{"formula": "AgAlO2", "sg": "P63/mmc", "case": "+1% biaxial strain in the (0001) plane", "xc": "PBEsol+D3(BJ)", "remark": "doubtful", "direction-averaged hole mass mh (harmonic mean) [mₑ]": 2.281}
{"formula": "Mo2S3Se", "sg": "P3m1", "case": "+3% biaxial strain in the (0001) plane", "xc": "WC", "remark": "doubtful: the gap is so narrow that the bands may be inverted", "direction-averaged hole mass mh (harmonic mean) [mₑ]": 0.635}
{"formula": "Mg₃H₄O₅", "sg": "P-3m1", "case": "+2% uniaxial strain along [1-100], other dimensions held", "xc": "rev-vdW-DF2", "direction-averaged hole mass mh (harmonic mean) [mₑ]": 1.353, "strain-induced change in total energy [meV atom⁻¹]": 1.556, "applied uniaxial stress (σ > 0 for tension) [GPa]": 3.531}
{"formula": "ScSbO4", "sg": "Cmmm", "case": "+5.4% shear strain between [001] and [010]", "xc": "WC", "direction-averaged hole mass mh (harmonic mean) [mₑ]": 1.656}
{"formula": "Ba₂CaWS₆", "sg": "I4/m", "xc": "DFT (PBEsol)", "remark": "doubtful: the gap is so narrow that the bands may be inverted", "direction-averaged hole mass mh (harmonic mean) [mₑ]": 0.357}
{"formula": "Sn3S5Se", "sg": "P3m1", "xc": "DFT (PBE)", "direction-averaged hole mass mh (harmonic mean) [mₑ]": 0.597}
{"formula": "TlBr", "sg": "F-43m", "experiment": "TlBr (cubic, Pm-3m): hole mass 0.7 m_e (polaron)", "xc": "r2SCAN meta-GGA", "direction-averaged hole mass mh (harmonic mean) [mₑ]": 1.413}
{"formula": "gamma-CuBr", "sg": "F-43m", "experiment": "hole mass 1.4 m_e", "xc": "GFN1-xTB (tight binding)", "direction-averaged hole mass mh (harmonic mean) [mₑ]": 2.059}
{"formula": "LaYTa₂O₈", "sg": "P2", "case": "+1.6% biaxial strain in the (001) plane", "xc": "DFT (PBE)", "direction-averaged hole mass mh (harmonic mean) [mₑ]": 2.598, "strain-induced change in total energy [meV atom⁻¹]": 3.778, "average in-plane stress (σxx + σyy)/2 (tensile > 0) [GPa]": 3.001}
{"formula": "In₂Ga₂SeTe₃", "sg": "Fmm2", "case": "+1.5% biaxial strain in the (100) plane", "xc": "r2SCAN meta-GGA", "direction-averaged hole mass mh (harmonic mean) [mₑ]": 0.383, "strain-induced change in total energy [meV atom⁻¹]": 1.333, "average in-plane stress (σxx + σyy)/2 (tensile > 0) [GPa]": 0.507}
{"formula": "Ba₂AlTaO₆", "sg": "Fm-3m", "xc": "vdW-DF-C09", "remark": "doubtful", "direction-averaged hole mass mh (harmonic mean) [mₑ]": 1.138}
{"formula": "TaNb₂VO₁₀", "sg": "Amm2", "xc": "optB88-vdW", "remark": "doubtful", "direction-averaged hole mass mh (harmonic mean) [mₑ]": 2.530}